DFT results

- BaCr2O8Sr in R-3, mobile electrons: r2SCAN + spin-orbit coupling (remark: The electrons are so heavy that they may hop rather than move in bands, which the calculation assumes) Seebeck coefficient at room temperature and a carrier concentration of 1e+18 cm⁻³ -828 uV/K, Seebeck coefficient at room temperature and a carrier concentration of 1e+19 cm⁻³ -630 uV/K, Seebeck coefficient at room temperature and a carrier concentration of 1e+20 cm⁻³ -432 uV/K, Seebeck coefficient at room temperature and a carrier concentration of 1e+21 cm⁻³ -233 uV/K
- O4SnTi in I-4m2: r2SCAN total (electronic + ionic) dielectric constant 52.9
- N2O3Zr3 in Cm: r2SCAN elastic stiffness constant C46 -0.3 GPa
- As4BaMg5 in P-3m1: r2SCAN band center of the strongest IR absorption 254 cm⁻¹, integrated molar absorption coefficient of the strongest IR band 1595 km/mol, summed IR intensity ΣI_IR 4043 km/mol, frequency of the highest polar LO mode 303 cm⁻¹
- S2TbTl in R-3m: r2SCAN+rVV10 square root of the c-axis mean-square displacement (MSD) of Tl at 298 K 0.154 Å, rms thermal displacement of Tl atoms normal to the c axis at 298 K 0.144 Å, square root of the c-axis mean-square displacement (MSD) of Tb at 298 K 0.100 Å, rms thermal displacement of Tb atoms normal to the c axis at 298 K 0.082 Å, square root of the c-axis mean-square displacement (MSD) of S at 298 K 0.097 Å, rms thermal displacement of S atoms normal to the c axis at 298 K 0.093 Å
- AsInPd5 in P4/mmm: r2SCAN highest phonon energy ħω_max 32 meV
- cubic Laves phase W2Zr, 4f7/2 core orbital of tungsten: HSE06 core-level binding energy referenced to the Fermi level 30.53 eV
- hexagonal bismuth phosphate in P3121: r2SCAN (remark: signs depend on the cell's orientation) r11^ion -6.78 pm/V, r41^ion -0.07 pm/V